ωB97M-V/SMD//B3LYP-D4 predicts that neutral Si–O bond hydrolysis in SiH2(GeH3)–OH (SiGe cluster model) in water (3 further explicit waters, in pure water, associative path) (remark: this method missed its lab check) has a gas-phase electronic part of the Gibbs energy barrier at 25 °C of 52.5 kJ/mol, a continuum solvation part of the Gibbs energy barrier at 25 °C of -12.9 kJ/mol, a zero-point part of the Gibbs energy barrier at 25 °C of 9.7 kJ/mol, a thermal enthalpy part of the Gibbs energy barrier at 25 °C of -3.0 kJ/mol and an entropic (-TΔS) part of the Gibbs energy barrier at 25 °C of 47.3 kJ/mol.

ωB97M-V/SMD//B3LYP-D4 gives the aqueous oxidation of the Si-Si bond of SiH(SiH3)F-SiH3 (a cluster model of silicon) by H2O2 with F⁻ (3 further explicit waters, etchant at 1 mol/L, its parts already together, multistep oxidation) (remark: this method missed its lab check) a gas-phase electronic part of the Gibbs energy barrier at 25 °C of 53.9 kJ/mol, a continuum solvation part of the Gibbs energy barrier at 25 °C of 10.1 kJ/mol, a zero-point part of the Gibbs energy barrier at 25 °C of -12.1 kJ/mol, a thermal enthalpy part of the Gibbs energy barrier at 25 °C of -1.4 kJ/mol and an entropic (-TΔS) part of the Gibbs energy barrier at 25 °C of 2.7 kJ/mol.

ωB97M-V/SMD//B3LYP-D4 gives the reaction of the F⁻ anion with InCl2(H2O)–OIn(OH)2(H2O) (model compound for In2O3) that cleaves the In–O linkage in water (3 further explicit waters, etchant at 1 mol/L, a path on which the metal first binds the new group) (remark: this method missed its lab check; the metal has fewer neighbors than in many solids, so may react far more easily than its film; the metal may hold too few waters; ωB97M-V's barriers on metals are below measured ones; forms with a further bridge, which can be much lower, were left out) a gas-phase electronic part of the Gibbs energy barrier at 25 °C of 57.4 kJ/mol, a continuum solvation part of the Gibbs energy barrier at 25 °C of -15.3 kJ/mol, a zero-point part of the Gibbs energy barrier at 25 °C of -0.3 kJ/mol, a thermal enthalpy part of the Gibbs energy barrier at 25 °C of -1.0 kJ/mol and an entropic (-TΔS) part of the Gibbs energy barrier at 25 °C of 0.8 kJ/mol.

ωB97M-V/SMD//B3LYP-D4 gives Si–Si bond oxidation by H2O2 in water (Si(OH)3-Si(GeH3)3 cluster model of SiGe) (3 further explicit waters, etchant at 1 mol/L, multistep oxidation) (remark: this method missed its lab check) a gas-phase electronic part of the Gibbs energy barrier at 25 °C of -16.4 kJ/mol, a continuum solvation part of the Gibbs energy barrier at 25 °C of 47.4 kJ/mol, a zero-point part of the Gibbs energy barrier at 25 °C of 5.7 kJ/mol, a thermal enthalpy part of the Gibbs energy barrier at 25 °C of -5.2 kJ/mol and an entropic (-TΔS) part of the Gibbs energy barrier at 25 °C of 66.8 kJ/mol.

ωB97M-V/SMD//B3LYP-D4 predicts that the aqueous cleavage of the Si-O bond of Si(OH)3-OAs(OH)2 (a cluster model of arsenic-doped oxide) by H3PO4 with H3O⁺ (3 further explicit waters, etchant at 1 mol/L, its parts already together, associative path) (remark: this method missed its lab check) has a gas-phase electronic part of the Gibbs energy barrier at 25 °C of -47.8 kJ/mol, a continuum solvation part of the Gibbs energy barrier at 25 °C of 33.0 kJ/mol, a zero-point part of the Gibbs energy barrier at 25 °C of 10.7 kJ/mol, a thermal enthalpy part of the Gibbs energy barrier at 25 °C of -4.1 kJ/mol and an entropic (-TΔS) part of the Gibbs energy barrier at 25 °C of 66.5 kJ/mol.

ωB97M-V/SMD//B3LYP-D4 predicts that the reaction of aqueous HF2⁻ with Si(SiH3)3-Cl (a cluster model of Si after halogen etching) that breaks the Si-Cl bond (2 further explicit waters, etchant at 1 mol/L, associative path) (remark: this method missed its lab check; rough, as its top isn't a saddle) has a gas-phase electronic part of the Gibbs energy barrier at 25 °C of -104.3 kJ/mol, a continuum solvation part of the Gibbs energy barrier at 25 °C of 65.4 kJ/mol, a zero-point part of the Gibbs energy barrier at 25 °C of 8.1 kJ/mol, a thermal enthalpy part of the Gibbs energy barrier at 25 °C of 4.3 kJ/mol and an entropic (-TΔS) part of the Gibbs energy barrier at 25 °C of 42.0 kJ/mol.

ωB97M-V/SMD//B3LYP-D4 gives the Zn-O bond-breaking reaction between HCl and Zn(OH)(H2O)2-OZn(OH)(H2O)2 in water (model cluster for oxides of In, Ga, Zn or Sn, including IGZO and ITO) (3 further explicit waters, etchant at 1 mol/L, its parts already together, a path on which the metal first binds the new group) (remark: this method missed its lab check; the metal has fewer neighbors than in many solids, so may react far more easily than its film; the metal may hold too few waters; ωB97M-V's barriers on metals are below measured ones; forms with a further bridge, which can be much lower, were left out) a gas-phase electronic part of the Gibbs energy barrier at 25 °C of 17.1 kJ/mol, a continuum solvation part of the Gibbs energy barrier at 25 °C of 18.5 kJ/mol, a zero-point part of the Gibbs energy barrier at 25 °C of 2.8 kJ/mol, a thermal enthalpy part of the Gibbs energy barrier at 25 °C of -3.8 kJ/mol and an entropic (-TΔS) part of the Gibbs energy barrier at 25 °C of 7.7 kJ/mol.

ωB97M-V/SMD//B3LYP-D4 gives OH⁻-mediated In–P bond scission in the InP model cluster In(OH)2(H2O)-PH2 in water (2 further explicit waters, etchant at 1 mol/L, hydrolysis) (remark: this method missed its lab check; the metal has fewer neighbors than in many solids, so may react far more easily than its film; the metal may hold too few waters; ωB97M-V's barriers on metals are below measured ones) a gas-phase electronic part of the Gibbs energy barrier at 25 °C of 116.7 kJ/mol, a continuum solvation part of the Gibbs energy barrier at 25 °C of -7.7 kJ/mol, a zero-point part of the Gibbs energy barrier at 25 °C of -5.6 kJ/mol, a thermal enthalpy part of the Gibbs energy barrier at 25 °C of 0.3 kJ/mol and an entropic (-TΔS) part of the Gibbs energy barrier at 25 °C of 0.0 kJ/mol.

ωB97M-V/SMD//B3LYP-D4 predicts that the SiF3-OAl(OH)3⁻ Si-O bond cleaved by H3PO4 in water (cluster model of Al silicate) (3 further explicit waters, etchant at 1 mol/L, associative path) (remark: this method missed its lab check; the metal has fewer neighbors than in many solids, so may react far more easily than its film; the metal may hold too few waters; forms with a further bridge, which can be much lower, were left out) has a gas-phase electronic part of the Gibbs energy barrier at 25 °C of 96.7 kJ/mol, a continuum solvation part of the Gibbs energy barrier at 25 °C of -73.4 kJ/mol, a zero-point part of the Gibbs energy barrier at 25 °C of 6.9 kJ/mol, a thermal enthalpy part of the Gibbs energy barrier at 25 °C of -5.9 kJ/mol and an entropic (-TΔS) part of the Gibbs energy barrier at 25 °C of 13.7 kJ/mol.

ωB97M-V/SMD//B3LYP-D4 predicts that the aqueous oxidation of the Si-Si bond of SiH3-SiH3 (a cluster model of silicon) by HO2⁻ (2 further explicit waters, etchant at 1 mol/L, multistep oxidation) (remark: this method missed its lab check) has a gas-phase electronic part of the Gibbs energy barrier at 25 °C of -81.8 kJ/mol, a continuum solvation part of the Gibbs energy barrier at 25 °C of 82.8 kJ/mol, a zero-point part of the Gibbs energy barrier at 25 °C of 7.1 kJ/mol, a thermal enthalpy part of the Gibbs energy barrier at 25 °C of -1.1 kJ/mol and an entropic (-TΔS) part of the Gibbs energy barrier at 25 °C of 50.3 kJ/mol.

ωB97M-V/SMD//B3LYP-D4 gives Ga–P bond oxidation in Ga(OH)2(H2O)-PH2 (GaP cluster model) by aqueous H2O2 (6 further explicit waters, etchant at 1 mol/L, multistep oxidation) (remark: this method missed its lab check; probably too high, as this functional overestimates saddles with a long O-O bond; the metal has fewer neighbors than in many solids, so may react far more easily than its film; the metal may hold too few waters; ωB97M-V's barriers on metals are below measured ones) a gas-phase electronic part of the Gibbs energy barrier at 25 °C of 130.7 kJ/mol, a continuum solvation part of the Gibbs energy barrier at 25 °C of -21.7 kJ/mol, a zero-point part of the Gibbs energy barrier at 25 °C of -10.2 kJ/mol, a thermal enthalpy part of the Gibbs energy barrier at 25 °C of -1.5 kJ/mol and an entropic (-TΔS) part of the Gibbs energy barrier at 25 °C of 1.9 kJ/mol.

ωB97M-V/SMD//B3LYP-D4 predicts that the aqueous cleavage of the Si-O bond of Si(OH)2-O in the ring Si(OH)2O(SiH2O)3 (a cluster model of SiO2) by HF (3 further explicit waters, etchant at 1 mol/L, associative path) (remark: this method missed its lab check) has a gas-phase electronic part of the Gibbs energy barrier at 25 °C of 25.8 kJ/mol, a continuum solvation part of the Gibbs energy barrier at 25 °C of -34.5 kJ/mol, a zero-point part of the Gibbs energy barrier at 25 °C of 7.3 kJ/mol and a thermal enthalpy part of the Gibbs energy barrier at 25 °C of -1.8 kJ/mol.

ωB97M-V/SMD//B3LYP-D4 gives B–O bond scission via acidic hydrolysis with H3O⁺(aq) in the B(OH)2–OSi(OH)3 cluster model of borosilicate glass (4 further explicit waters, etchant at 1 mol/L, associative path) (remark: this method missed its lab check; probably too high, as the hydronium must stay beside the bond) a gas-phase electronic part of the Gibbs energy barrier at 25 °C of -19.2 kJ/mol, a continuum solvation part of the Gibbs energy barrier at 25 °C of 13.2 kJ/mol, a zero-point part of the Gibbs energy barrier at 25 °C of 8.4 kJ/mol, a thermal enthalpy part of the Gibbs energy barrier at 25 °C of -5.5 kJ/mol and an entropic (-TΔS) part of the Gibbs energy barrier at 25 °C of 66.5 kJ/mol.

ωB97M-V/SMD//B3LYP-D4 gives the aqueous cleavage of the Si-O bond of Si(OPO(OH)2)(OSiH3)2-OSiH3 (a cluster model of SiO2) by H3PO4 (3 further explicit waters, etchant at 1 mol/L, associative path) (remark: this method missed its lab check) a gas-phase electronic part of the Gibbs energy barrier at 25 °C of 48.7 kJ/mol, a continuum solvation part of the Gibbs energy barrier at 25 °C of -13.3 kJ/mol, a zero-point part of the Gibbs energy barrier at 25 °C of 3.7 kJ/mol, a thermal enthalpy part of the Gibbs energy barrier at 25 °C of -4.2 kJ/mol and an entropic (-TΔS) part of the Gibbs energy barrier at 25 °C of 10.0 kJ/mol.

ωB97M-V/SMD//B3LYP-D4 gives the aqueous cleavage of the Si-O bond of Si(OSiH3)2(O⁻)-OSiH3 (a cluster model of SiO2 in an alkali) by HF with H3O⁺ (3 further explicit waters, etchant at 1 mol/L, its parts already together, associative path) (remark: this method missed its lab check) a gas-phase electronic part of the Gibbs energy barrier at 25 °C of 31.3 kJ/mol, a continuum solvation part of the Gibbs energy barrier at 25 °C of -14.6 kJ/mol, a zero-point part of the Gibbs energy barrier at 25 °C of 9.3 kJ/mol, a thermal enthalpy part of the Gibbs energy barrier at 25 °C of -6.5 kJ/mol and an entropic (-TΔS) part of the Gibbs energy barrier at 25 °C of 17.2 kJ/mol.

ωB97M-V/SMD//B3LYP-D4 gives the wet-etch step cleaving the Ge-H bond of GeH2(GeH3)-H (Ge cluster model) with HF2⁻ and NH4⁺ in water (3 further explicit waters, etchant at 1 mol/L, its parts already together, direct path with no adduct) (remark: this method missed its lab check; ωB97M-V's barriers for Ge and SiGe are far above those from measured etch rates) a gas-phase electronic part of the Gibbs energy barrier at 25 °C of 76.4 kJ/mol, a continuum solvation part of the Gibbs energy barrier at 25 °C of 4.0 kJ/mol, a zero-point part of the Gibbs energy barrier at 25 °C of -1.8 kJ/mol, a thermal enthalpy part of the Gibbs energy barrier at 25 °C of 1.8 kJ/mol and an entropic (-TΔS) part of the Gibbs energy barrier at 25 °C of 46.6 kJ/mol.

ωB97M-V/SMD//B3LYP-D4 gives H3O⁺-mediated In–O bond hydrolysis in In(OH)F(H2O)–OIn(OH)2(H2O) (In2O3 cluster model) in aqueous solution (3 further explicit waters, etchant at 1 mol/L, hydrolysis) (remark: this method missed its lab check; the metal has fewer neighbors than in many solids, so may react far more easily than its film; the metal may hold too few waters; ωB97M-V's barriers on metals are below measured ones; forms with a further bridge, which can be much lower, were left out) a gas-phase electronic part of the Gibbs energy barrier at 25 °C of 32.3 kJ/mol, a continuum solvation part of the Gibbs energy barrier at 25 °C of 11.3 kJ/mol, a zero-point part of the Gibbs energy barrier at 25 °C of -1.7 kJ/mol, a thermal enthalpy part of the Gibbs energy barrier at 25 °C of -2.3 kJ/mol and an entropic (-TΔS) part of the Gibbs energy barrier at 25 °C of 2.8 kJ/mol.

ωB97M-V/SMD//B3LYP-D4 gives the aqueous cleavage of the As-O bond of As(OH)2-OAs(OH)2 (a cluster model of the native oxide of a III-V compound of As) by OH⁻ (3 further explicit waters, etchant at 1 mol/L, associative path) (remark: this method missed its lab check) a gas-phase electronic part of the Gibbs energy barrier at 25 °C of 40.4 kJ/mol, a continuum solvation part of the Gibbs energy barrier at 25 °C of 7.2 kJ/mol, a zero-point part of the Gibbs energy barrier at 25 °C of -4.6 kJ/mol, a thermal enthalpy part of the Gibbs energy barrier at 25 °C of -2.0 kJ/mol and an entropic (-TΔS) part of the Gibbs energy barrier at 25 °C of 5.1 kJ/mol.

ωB97M-V/SMD//B3LYP-D4 predicts that the aqueous cleavage of the Ge-Ge bond of GeH-Ge at a corner of a ten-atom cage cut from germanium and capped with H, as on a (111) face (a cluster model of germanium) by HF (3 further explicit waters, etchant at 1 mol/L, dissociative path) (remark: this method missed its lab check; ωB97M-V's barriers for Ge and SiGe are far above those from measured etch rates) has a gas-phase electronic part of the Gibbs energy barrier at 25 °C of 223.9 kJ/mol, a continuum solvation part of the Gibbs energy barrier at 25 °C of -79.4 kJ/mol, a zero-point part of the Gibbs energy barrier at 25 °C of -13.0 kJ/mol, a thermal enthalpy part of the Gibbs energy barrier at 25 °C of 7.9 kJ/mol and an entropic (-TΔS) part of the Gibbs energy barrier at 25 °C of 37.7 kJ/mol.

ωB97M-V/SMD//B3LYP-D4 gives the reaction of H3PO4 with WO2(OH)–OWO2OH (model compound for WO3) that cleaves the W–O linkage in aqueous solution (2 further explicit waters, etchant at 1 mol/L, a path on which the metal first binds the new group) (remark: this method missed its lab check; the metal has fewer neighbors than in many solids, so may react far more easily than its film; the metal may hold too few waters; ωB97M-V's barriers on metals are below measured ones; forms with a further bridge, which can be much lower, were left out) a gas-phase electronic part of the Gibbs energy barrier at 25 °C of 42.0 kJ/mol, a continuum solvation part of the Gibbs energy barrier at 25 °C of 0.2 kJ/mol, a zero-point part of the Gibbs energy barrier at 25 °C of -6.0 kJ/mol, a thermal enthalpy part of the Gibbs energy barrier at 25 °C of -2.5 kJ/mol and an entropic (-TΔS) part of the Gibbs energy barrier at 25 °C of 2.8 kJ/mol.

ωB97M-V/SMD//B3LYP-D4 gives the aqueous cleavage of the Si-O bond of Si(OH)2F-OSi(OH)3 (a cluster model of SiO2) by HF2⁻ (2 further explicit waters, etchant at 1 mol/L, associative path) (remark: this method missed its lab check) a gas-phase electronic part of the Gibbs energy barrier at 25 °C of 90.8 kJ/mol, a continuum solvation part of the Gibbs energy barrier at 25 °C of -58.6 kJ/mol, a zero-point part of the Gibbs energy barrier at 25 °C of 2.7 kJ/mol, a thermal enthalpy part of the Gibbs energy barrier at 25 °C of -2.5 kJ/mol and an entropic (-TΔS) part of the Gibbs energy barrier at 25 °C of 5.9 kJ/mol.

ωB97M-V/SMD//B3LYP-D4 gives the GeH3-H + H2O2 + F⁻ reaction in water oxidizing the Ge-H bond (3 further explicit waters, etchant at 1 mol/L, its parts already together, one-step oxidation) (remark: this method missed its lab check; probably too high, as this functional overestimates saddles with a long O-O bond; ωB97M-V's barriers for Ge and SiGe are far above those from measured etch rates) a gas-phase electronic part of the Gibbs energy barrier at 25 °C of 123.1 kJ/mol, a continuum solvation part of the Gibbs energy barrier at 25 °C of 11.5 kJ/mol, a zero-point part of the Gibbs energy barrier at 25 °C of -6.2 kJ/mol, a thermal enthalpy part of the Gibbs energy barrier at 25 °C of 2.3 kJ/mol and an entropic (-TΔS) part of the Gibbs energy barrier at 25 °C of 34.6 kJ/mol.

ωB97M-V/SMD//B3LYP-D4 gives the aqueous cleavage of the Zr-O bond of Zr(OSiH3)2(OH)-OSiH3 (a cluster model of a silicate of Zr) by HCl (3 further explicit waters, etchant at 1 mol/L, its parts already together, a path on which the metal first binds the new group) (remark: this method missed its lab check; B3LYP-D4 and ωB97M-V disagree, so the saddle may be misplaced; the metal has fewer neighbors than in many solids, so may react far more easily than its film; the metal may hold too few waters; ωB97M-V's barriers on metals are below measured ones; forms with a further bridge, which can be much lower, were left out) a gas-phase electronic part of the Gibbs energy barrier at 25 °C of 51.1 kJ/mol, a continuum solvation part of the Gibbs energy barrier at 25 °C of -2.3 kJ/mol, a zero-point part of the Gibbs energy barrier at 25 °C of -1.1 kJ/mol, a thermal enthalpy part of the Gibbs energy barrier at 25 °C of -1.3 kJ/mol and an entropic (-TΔS) part of the Gibbs energy barrier at 25 °C of 6.2 kJ/mol.

ωB97M-V/SMD//B3LYP-D4 gives the aqueous cleavage of the Si-O bond of Si(OH)2F-OSi(OH)3 (a cluster model of SiO2) by acid hydrolysis with H3O⁺ (4 further explicit waters, etchant at 1 mol/L, associative path) (remark: this method missed its lab check; probably too high, as the hydronium must stay beside the bond) a gas-phase electronic part of the Gibbs energy barrier at 25 °C of 26.7 kJ/mol, a continuum solvation part of the Gibbs energy barrier at 25 °C of -38.2 kJ/mol, a zero-point part of the Gibbs energy barrier at 25 °C of 12.6 kJ/mol, a thermal enthalpy part of the Gibbs energy barrier at 25 °C of -9.8 kJ/mol and an entropic (-TΔS) part of the Gibbs energy barrier at 25 °C of 76.9 kJ/mol.